Calculated properties

Formula, Space group, Method, Remark, Energy of mixing from CN and SiN in the Pnnm structure [meV/atom]
SiCN2, Pmn21, AM05, doubtful: it includes the strain energy of another functional's geometry, 256.6